Calculated properties

With r²SCAN+rVV10, we obtain for Cs2PbNpS4 [P2/m, monoclinic] an average Bader volume of Cs of 36.8 Å^3, an average Bader volume of Pb of 25.2 Å^3, an average Bader volume of Np of 19.8 Å^3 and an average Bader volume of S of 31.5 Å^3. With DFT (r2SCAN), we obtain for La6GaAl [I4/mmm, tetragonal] an average Bader volume of La of 33.3 Å^3, an average Bader volume of Ga of 31.8 Å^3 and an average Bader volume of Al of 32.4 Å^3. Calculations on Hf3Pd4Zn4 [Immm, orthorhombic] with DFT (r2SCAN) yield an average Bader volume of Hf of 14.5 Å^3, an average Bader volume of Pd of 19.4 Å^3 and an average Bader volume of Zn of 14.2 Å^3. With DFT (r2SCAN), we obtain for Zr4Ni7Ge6 [Im-3m, cubic] an average Bader volume of Zr of 13.4 Å^3, an average Bader volume of Ni of 13.1 Å^3 and an average Bader volume of Ge of 16.9 Å^3. With DFT (r2SCAN), we obtain for Ti2InN [P63/mmc] an average Bader volume of Ti of 10.3 Å^3, an average Bader volume of In of 24.6 Å^3 and an average Bader volume of N of 11.9 Å^3. With DFT (r2SCAN), we obtain for Y2Cu2Zn15 [R-3m, rhombohedral] an average Bader volume of Y of 16.3 Å^3, an average Bader volume of Cu of 14.6 Å^3 and an average Bader volume of Zn of 15.1 Å^3. With DFT (r2SCAN), we obtain for Ca2RuIrO6 [C2/m, monoclinic] an average Bader volume of Ca of 10.7 Å^3, an average Bader volume of Ru of 10.9 Å^3, an average Bader volume of Ir of 12.2 Å^3 and an average Bader volume of O of 11.3 Å^3. Calculations on Ba2SrPbSe4 [P2/m, monoclinic] with r²SCAN+rVV10 yield an average Bader volume of Ba of 27.8 Å^3, an average Bader volume of Sr of 19.9 Å^3, an average Bader volume of Pb of 27.1 Å^3 and an average Bader volume of Se of 39.9 Å^3. Calculations on Ti7NiC5 [Cmcm, orthorhombic] with DFT (r2SCAN) yield an average Bader volume of Ti of 8.9 Å^3, an average Bader volume of Ni of 20.2 Å^3 and an average Bader volume of C of 12.9 Å^3. Calculations on La2MgAu4Ge3 [P-4m2, tetragonal] with DFT (r2SCAN) yield an average Bader volume of La of 22.6 Å^3, an average Bader volume of Mg of 6.3 Å^3, an average Bader volume of Au of 26.1 Å^3 and an average Bader volume of Ge of 18.9 Å^3. Calculations on Y6CP2Se3 [C2/m, monoclinic] with DFT (r2SCAN) yield an average Bader volume of Y of 15.3 Å^3, an average Bader volume of C of 22.9 Å^3, an average Bader volume of P of 29.9 Å^3 and an average Bader volume of Se of 31.6 Å^3. With DFT (r2SCAN), we obtain for VCo6Si [P4/mmm] an average Bader volume of V of 9.1 Å^3, an average Bader volume of Co of 11.0 Å^3 and an average Bader volume of Si of 11.6 Å^3.